{"compound": "MnInSn₂Te₂", "space_group": "P3̄m1", "method": "r²SCAN+rVV10", "density [g/cm³]": 5.41, "E_compound − E_competing phases [meV/atom]": 19, "cohesive energy [eV/atom]": 3.32}
{"compound": "GaAlO3", "space_group": "R32", "method": "r2SCAN", "density [g/cm³]": 5.30, "E_compound − E_competing phases [meV/atom]": 20, "cohesive energy [eV/atom]": 5.67}
{"compound": "LuCuGe", "space_group": "P6₃mc", "method": "PBE", "density [g/cm³]": 9.53, "E_compound − E_competing phases [meV/atom]": -56, "cohesive energy [eV/atom]": 4.45, "DOS(E_F) [per eV per atom]": 0.15}
{"compound": "Ce₂Ni₃RuAl₂", "space_group": "P3m1", "method": "r2SCAN", "density [g/cm³]": 7.46, "E_compound − E_competing phases [meV/atom]": 121, "cohesive energy [eV/atom]": 4.88, "DOS(E_F) [per eV per atom]": 0.84}
{"compound": "LaCoO₃", "space_group": "Pnma", "experiment": "LaCoO3 (R-3c): density = 7280 kg/m³ (298 K, from lattice constants)", "method": "r²SCAN+U", "density [g/cm³]": 7.06, "E_compound − E_competing phases [meV/atom]": 9, "DOS(E_F) [per eV per atom]": 0.11}
{"compound": "Y₂Ga₃", "space_group": "Immm", "method": "PBE", "density [g/cm³]": 5.85, "E_compound − E_competing phases [meV/atom]": 80, "cohesive energy [eV/atom]": 3.85, "DOS(E_F) [per eV per atom]": 0.82}
{"compound": "LuFeBe₄", "space_group": "P6̄m2", "method": "r2SCAN", "density [g/cm³]": 6.25, "E_compound − E_competing phases [meV/atom]": 98, "cohesive energy [eV/atom]": 4.12, "DOS(E_F) [per eV per atom]": 0.09}
{"compound": "KIn₃S₄", "space_group": "R3̄m", "method": "r²SCAN+rVV10", "density [g/cm³]": 4.53, "E_compound − E_competing phases [meV/atom]": 52, "cohesive energy [eV/atom]": 3.53}